AgAl3 (Pm-3m), (110) surface plane; r²SCAN; surface formation energy 0.68 J m⁻²
BiSn2Te3 (Cmcm), (001) surface; r2SCAN+rVV10 (remark: perhaps lowered by a distortion); surface formation energy 0.32 J m⁻²
PbGdFeTiO6 (Pc), (110) surface plane; r²SCAN (remark: may be polar); surface formation energy 1.08 J m⁻²
cation-ordered orthorhombic ZnTiN2, (110) surface plane; r²SCAN (remark: may be polar); surface formation energy 1.82 J m⁻²
CrTaN2 (P63/mmc), (10-10) surface plane; GGA-PBEsol; surface formation energy 2.58 J m⁻²
Cs3BiTe3 (C2/c), (201) surface plane; r2SCAN+rVV10; surface formation energy 0.22 J m⁻²
Na2Sr2N (P-3m1), (01-12) surface plane; r²SCAN; surface formation energy 0.33 J m⁻²
Ba2SrO3 (Immm), (105) surface plane; r²SCAN; surface formation energy 0.53 J m⁻²
KBa2V4Si2N11 (P4bm), (110) surface plane; r²SCAN; surface formation energy 1.44 J m⁻²
HfWRe2N6 (C2221), (112) surface plane; r²SCAN (remark: may be polar); surface formation energy 2.46 J m⁻²
Cu2HgSnTe4 (I-4), (213) surface; r2SCAN+rVV10; surface formation energy 0.48 J m⁻²
Sm2Zr2O7 (Fd-3m), (110) surface; r²SCAN; surface formation energy 1.40 J m⁻²
Cd3SeS2 (I4/mmm), (001) surface plane; r2SCAN+rVV10; surface formation energy 0.47 J m⁻²
GeIrSe (P21/c), (010) surface plane; r2SCAN+rVV10; surface formation energy 1.56 J m⁻²
Pb2Re2O9 (I-4), (110) surface plane; r²SCAN; surface formation energy 0.08 J m⁻²
SOF2 (P21/c), (20-1) surface plane; r2SCAN+rVV10; surface formation energy 0.15 J m⁻²